When the elementary step CHCHCHCC* + * → CHCHCH* + C2* on Al-terminated RuAl(100) is calculated with harmonic transition-state theory on optB88-vdW//rev-vdW-DF2 (remark: the same calculation in rev-vdW-DF2 missed its lab check on barriers; the barrier may be too low, as DFT didn't follow the whole path), the log10 of the rate constant of the forward reaction in s⁻¹ at 200 °C is 2.5, the log10 of the rate constant of the forward reaction in s⁻¹ at 300 °C is 4.5, the log10 of the rate constant of the forward reaction in s⁻¹ at 400 °C is 5.8 and the base-10 logarithm of the per-site reverse rate constant in s⁻¹ at 300 °C and unit coverages is 5.1.
When Al (No. 225) (relaxed (111)[11-2] shear, constant hydrostatic P = 8 GPa, stress and strain measured from the pressurized state) is calculated with r2SCAN, the lowest vibrational frequency of a small supercell strained 10.5% in shear (rigid translations removed, imaginary shown as negative) is 3.10 THz and the lowest vibrational frequency of a small supercell strained 14% in shear (rigid translations removed, imaginary shown as negative) is 1.71 THz.
When gaseous Ta(NEtMe)⁺ (quartet, rearranged, cation of: (ethylmethylamido)tantalum) is calculated with PBE0-D3(BJ)//ωB97X-D3(BJ) (remark: the doublet is spin-contaminated, so the true gap may differ much; a ground state's spin is unsure), the ΔE_elec (doublet − quartet) is 0.28 eV.
We ran ωB97M-V/SMD//B3LYP-D4 on the second intermediate in the aqueous cleavage of the Si-C bond of Si(OH)3-C≡CH (a cluster model of a low-k film, as made or after a plasma) by HF2⁻ (3 further explicit waters, etchant at 1 mol/L, associative path; at this point: with the bond broken and a new group on the center) and found that its IAO atomic charge at the Si centre is 1.98 e, its intrinsic atomic orbital (IAO) charge of the departing carbon is -0.52 e and its Wiberg bond index of the newly formed Si–F bond is 0.60.
We ran HSE06 on r2SCAN geometries on a Ga atom (bonded to 4 O at 1.84 to 1.88 Å) in amorphous In-Ga-O with In:Ga = 1:2 (no defects, quench #1) (remark: such values missed their lab check; a learned potential made the glass) and found that its ⁷¹Ga NMR quadrupolar coupling parameter C_Q is -16.7 MHz.
When an O atom (bonded to 2 In and 2 Zn; 2.88 Å from the defect) at an O vacancy holding one H (charge -1; as H on metal; the missing O was bonded to 3 In; nearest metals In at 2.1 Å, In at 2.1 Å, In at 2.3 Å, In at 3.5 Å and Zn at 3.5 Å) in amorphous In-Zn-O with In:Zn = 1:5 is calculated with LAK on r2SCAN geometries (remark: such values missed their lab check; a learned potential made the glass; it may ionize in a larger cell; metals trap two of the electrons, and in HSE06 such forms are almost never as stable as charge +1), the oxygen-17 quadrupolar coupling C_Q is -2.66 MHz.
We ran B2GP-PLYP-D3(BJ)//ωB97X-D3(BJ) on the gas-phase dissociative ionization e⁻ + Ir(iPr-amd)(CO) → Ir(iPr-amd)⁺ + CO + 2 e⁻ (iPr-amd: N,N'-diisopropylacetamidinato) (remark: not checked against measurements) and found that its thermochemical threshold Eth(0 K) is 9.25 eV.
We ran PBEsol on a (001) superlattice of perovskite SrTiO3 and LaAlO3 (1 and 1 cation planes in turn, stress-free, space group P4bm, pseudocubic axes a ≤ b) (remark: the same calculation in r2SCAN+rVV10 missed its lab check; omits the quantum motion that keeps real SrTiO3 non-polar) and found that its frequency of the a-polarised soft phonon is 118 cm-1, its soft TO mode frequency for E ∥ b is 118 cm-1, its soft phonon frequency for polarization along c is 178 cm-1, its ratio of the soft-mode dielectric strength to the ionic permittivity along a is 0.14, its relative contribution of the soft mode to the lattice dielectric constant along b is 0.14 and its soft-mode fraction of the ionic dielectric constant along c is 0.36.
When MoSi2 (I4/mmm) (C11b structure, in tension along [111], other stresses relaxed) is calculated with PBEsol (remark: the same calculation in r2SCAN missed its lab check; in r2SCAN an instability sets in before the peak), the ideal tensile strength σ_ideal at the first Cauchy stress maximum is 39.3 GPa.
We ran PBE0-D3(BJ)//ωB97X-D3(BJ) on gaseous SiF3(NH2) (name: aminotrifluorosilane) (remark: not checked against measurements; the ion is at best metastable; a dipole-bound anion wouldn't show in this basis) and found that its EA_adiab is -0.70 eV.
When the point defect P_In in bixbyite In2O3 (No. 206) (most favourable atomic arrangement for each defect charge) is calculated with HSE06 (remark: not checked against measurements), the relaxation volume (charge state +2, electron reservoir at the VBM) is -2.5 Å3, the ΔV_rel (q = +2, EF = EC) is 9.4 Å3, the minimum dE_f/dε over defect orientations for biaxial tensile strain in the (001) plane, q = +2, EF at the VBM is -40 meV/%, the maximum dE_f/dε over defect orientations for biaxial tensile strain in the (001) plane, q = +2, EF at the VBM is 67 meV/%, the strain sensitivity of the defect formation energy under [110] uniaxial tensile stress, signed minimum over orientations (q = +2, Fermi level at VBM) is -65 meV/% and the formation energy change per unit tensile strain under [110] uniaxial stress, highest value over orientations, q = +2, EF at the valence band maximum is 38 meV/%.
We ran r2SCAN+rVV10 on MoCl5 adsorbed on a full inhibitor layer of pyridine (bound by pyridine → C5H4N* + ½ H2; 4.7 per nm²), less one molecule per cell, on bare W(110) surface (cell footprint 1.48 nm²) (remark: not checked against measurements; the inhibitors move aside, over an unknown barrier) and found that its molecular adsorption energy (negative if bound) is -4.80 eV.
We ran DD-r2SCAN on the point defect Ni_Ga in ZB AsGa (total magnetic moment 3 μB for q = 0 and 2 μB for q = -1) (remark: such values missed their lab check) and found that its E(q = 0, Req of q = -1) − E(q = 0, Req of q = 0) is 0.13 eV, its electron–phonon coupling strength (Huang–Rhys factor) in charge state 0, from the geometry of charge state -1 is 9.3, its accepting-mode phonon energy ħΩ for charge state 0, along the 0/-1 configuration coordinate is 13 meV, its E(q = -1, Req of q = 0) − E(q = -1, Req of q = -1) is 0.14 eV, its electron–phonon coupling strength (Huang–Rhys factor) in charge state -1, from the geometry of charge state 0 is 9.6 and its accepting-mode phonon energy ħΩ for charge state -1, along the 0/-1 configuration coordinate is 14 meV.
When the gas-phase dissociative electron attachment e⁻ + InMe(OMe)2 → In(OMe)2 + CH3⁻ is calculated with CCSD(T)//ωB97X-D3(BJ) (remark: not checked against measurements), the thermochemical threshold Eth(0 K) is 2.61 eV.
When the ligand transfer F* + AlCl3 → Cl* + AlFCl2, which hands Cl to a top Ga atom (originally bonded to 3 F and 2 O) on fluorinated β-Ga2O3(010), with 11.6 F per nm² (1.37 nm² cell) is calculated with r2SCAN+rVV10 (remark: this method missed its lab check on barriers; a higher saddle may lie on the way; the surface is metastable, as it has a lower form), the reaction barrier with respect to the adsorbed reactant is 0.70 eV, the transition-state energy relative to the separated reactants is -1.86 eV, the Ea,rev (from the adsorbed products) is 0.85 eV and the highest overall barrier between any state and a later state, with the desorption step counted is 2.09 eV.
We ran HSE06 on Pca2₁ ZrO2 with Y on 12.5% and Nb on 12.5% of the cation sites (no applied stress, one SQS realization with cell contents Zr24Y4Nb4O64) (remark: not checked against measurements) and found that its mean optical dielectric constant is 4.71.